DFT results

DFT-LDA run on In3Al3PAs5 (Cm, #8), -4.5% strain along the [001] axis, no transverse cell relaxation finished: hole mass (harmonic mean over directions) = 0.147 m_e
GGA-PBE run on LiAg3O2 (Ibam), +1.12% shear strain between [010] and [001] finished: hole mass (harmonic mean over directions) = 0.514 m_e
GGA-PBEsol run on GeSiN2O (Cm, #8), (100) biaxial strain, ε∥ = -2.25%, ε⊥ = 0 finished: hole mass (harmonic mean over directions) = 1.850 m_e, energy relative to the unstrained cell = 12.63 meV/atom, mean in-plane stress, positive in tension = -6.924 GPa
PW91 run on K5AgTe3 (P-62m) (remark: doubtful) finished: hole mass (harmonic mean over directions) = 3.244 m_e